Computed values

tetragonal Pb3Sn2SeTe4 (110) surface (I4/mmm, #139), 9.5 Å thin film by r2SCAN+rVV10 -> IP 4.3 eV
Cd3Hg2S4Se (I-4m2), (100) surface, 6.3 Å film by HISS -> IP 6.2 eV
rhombohedral CrCl3, 2D form, 1L nanosheet by vdW-DF-cx -> IP 6.6 eV
Al2B2P3Sb (R3m), (11-20) surface, 3.7 Å film by HLE17 -> IP 6.2 eV
CaBi2F8, (100)-oriented film, ~8 Å thick, indexed on the ordered crystal's axes, outermost F replaced by H by HSE06 -> IP 6.4 eV
tetragonal RbSrSb (100) surface (P4/nmm, #129), 8.4 Å thin film by PBEsol -> IP 3.3 eV
orthorhombic FrNa2P (100) surface (Pmmn, #59), 9.9 Å thin film by HSE06 -> IP 2.9 eV
triclinic CsInBr3 (010) surface (P-1, #2), 15.0 Å thin film by LDA -> IP 6.0 eV